Calculated properties

clean (101) face of TiO₂ in the anatase structure, surface Ti atom (bonded to 5 O, and to F of the adsorbate; 0.9 Å below the adsorbate-free surface's top heavy atom) beside intact adsorbed octafluorocyclobutane, at a coverage of 0.86/nm²; r²SCAN ΔSCF on r²SCAN+rVV10 geometries (remark: its lab check passed, but had no case like this; less sure for a transition metal in a compound); core-level Ti 2p3/2 binding-energy shift (relative to the substrate's own line): -0.08 eV; initial-state part of the Ti 2p3/2 shift (relative to the substrate's own line): -0.32 eV; final-state (screening) part of the Ti 2p3/2 shift (relative to the substrate's own line): 0.24 eV
amorphous HfO₂ with 6.7 F atoms/nm², F atom (bonded to Hf of the surface) of reacted ClF3 (split into ClF2 (on Hf) and F (on Hf)), at a coverage of 0.84/nm²; r²SCAN ΔSCF on r²SCAN+rVV10 geometries (remark: its lab check passed, but had no case like this; one small patch, and a learned potential made the glass; the surface is metastable, as it has a lower form; other products may be lower); core-level F 1s binding energy (from the vacuum level of the adsorbate-free surface, calibrated to one measured line): 689.75 eV
otherwise H-terminated 4H-SiC(11-20), reaction AlCl3(g) → AlCl2* + Cl* (dissociative adsorption; AlCl2 goes to the C atom and Cl to the Si atom) at two bonded surface atoms (bare Si and bare C), computational cell spanning 1.07 nm^2; r²SCAN+rVV10; zero-point correction to the reaction energy (from the separated reactants to the product): 0.06 eV
a shorted capacitor of wurtzite Al0.67Sc0.33N (0001) between Ti-ended TiN(111) electrodes, 8 cation planes thick, ordered alloy with zigzag chains of the rarer cation, rock-salt TiN strained to fit the film, single domain, with Al in place of the metal of the electrode's first plane at its top interface, polarized toward the top interface; PBEsol on r²SCAN+rVV10 geometries (remark: the same calculation in HSE06 missed its lab check; the electrode is strained by up to 5.6%); electron barrier (interface that the polarization points away from): 0.49 eV; electron barrier (interface that the polarization points toward): 1.32 eV; hole barrier (interface that the polarization points away from): 2.40 eV; hole barrier (interface that the polarization points toward): 1.57 eV
rutile GeO2 in P42/mnm, Ir on Ge's site, net spin 2 μB at charge +1 and 1 μB at charge 0; r²SCAN + one-dimensional multiphonon theory with HSE06 coupling (remark: other routes probably dominate; such values missed their lab check badly, and real capture can be far faster); direct multiphonon capture cross-section at 300 K (electron capture at charge +1): 6.7e-24 cm²
m-Hf₀.₅Zr₀.₅O₂ (110) slab in vacuum (P21/c, 8 cation layers), alternating Hf/Zr planes, 1 extra O in peroxide form per face per 38 Å² cell; r²SCAN+rVV10 (remark: not checked against measurements; the k-mesh can miss a band edge); ionisation energy (face with the higher vacuum level): 6.31 eV; ionisation energy (face with the lower vacuum level): 6.22 eV; electron affinity (face with the higher vacuum level): 2.59 eV; electron affinity (face with the lower vacuum level): 2.50 eV; computed band gap (counting any surface states): 3.72 eV
dimerized Si₀.₅Ge₀.₅(100)-(2×1) with all dimer atoms singly capped by fluorine, etch step (*Ge)(*Si)(*SiF)GeF + HF(g) → (*Ge)(*SiF)GeF2 + *SiH (HF breaking the Ge-Si back bond), Ge with F at 1.75 Å, Si at 2.40 and 2.47 Å and Ge at 2.44 Å in the initial state, 2.40 Å bond ruptured, 1.22 nm² per cell; rev-vdW-DF2//r²SCAN+rVV10 (remark: r2SCAN+rVV10 missed its lab check on barriers; one random arrangement of the alloy); activation barrier (from the adsorbed state): 1.74 eV; transition-state energy (relative to the separated reactants): 1.23 eV; reverse barrier: 1.20 eV
Si(110)–H (one H per top Si atom) modified by 3.2 nm⁻² of added H, recoil ejection of SiH3 from the surface, SiH₃ group with 1 Si–Si back-bond and its Si at 0.91 Å below the outermost atom, launched as a whole with 4.1 eV along the outward normal, 1.25 nm² surface cell, T = 0 K, single trajectory; r²SCAN molecular dynamics; gain in potential energy (at 11.77 fs): 0.68 eV; gain in potential energy (at 22.05 fs): 1.38 eV; gain in potential energy (at 37.46 fs): 2.18 eV; gain in potential energy (at 55.54 fs): 2.90 eV; gain in potential energy (at 79.74 fs): 3.33 eV
Y- and Nb-codoped o-HfO₂ (Pca2₁), Y at 6.25% and Nb at 6.25% of the cation sublattice, (001)-oriented film at -2% epitaxial strain, biaxial, one Hf₂₈Y₂Nb₂O₆₄ special quasirandom structure, uniform switching through the Pbcm phase, oxygen ions passing through the cation planes; LDA (remark: the same calculation in r2SCAN+rVV10 missed its lab check; real films switch at far lower fields); intrinsic coercive field from the path's steepest slope (forward): 21.9 MV/cm; intrinsic coercive field from the path's steepest slope (backward): 22.8 MV/cm
clean (0001) face of Al₂O₃ in the alpha phase, C atom (bonded to 3 H and C; C-C 1.52 Å; one of 8 alike) of intact adsorbed Ta(NtBu)(NEt2)3, at a coverage of 0.73/nm²; PBEsol ΔSCF on r²SCAN+rVV10 geometries (remark: not checked against measurements; partly dissociated, with a bond stretched by over 18%); core-level C 1s binding-energy shift (relative to C bonded to 3 H and C in gaseous Ta(NtBu)(NEt2)3, a mean over 8 such atoms): -0.18 eV
β-ZrF₄ (-111) facet, ligand transfer F* + AlCl2(CH3) → Cl* + AlFCl(CH3), which hands Cl to a top Zr atom (originally bonded to 6 F), in-plane supercell area: 1.80 nm2; transition-state theory on RPBE//r²SCAN+rVV10 (remark: r2SCAN+rVV10 missed its lab check on barriers; a higher saddle may lie on the way); log10 of the rate of crossing the barrier in s⁻¹ (from the gas at 1 Torr, per free site, 350 °C): -3.4
F/NH-terminated a-Si₃N₄ (4.3 F/nm², 4.3 NH/nm²), etch step (*N)3SiF + HF(g) + HF(g) → (*N)2SiF2 + *NH + HF(g) (HF breaking the Si-N back bond, with a second HF as the proton's relay), at the silicon atom that originally has one 1.58 Å Si-F bond and 1.73, 1.77 and 1.80 Å Si-N bonds, losing the 1.80 Å bond, 1.16 nm² per cell; RPBE//r²SCAN+rVV10 (remark: not checked against measurements; its edge-sharing tetrahedra may be unusually reactive; one patch of a glass that a learned potential made; one site of one small amorphous model; the surface is metastable, as it has a lower form); reaction energy (from the separated reactants to the separated products): -1.57 eV; reaction energy (from the separated reactants to the adsorbed products, before desorption): -1.82 eV; desorption energy of the gaseous product: 0.25 eV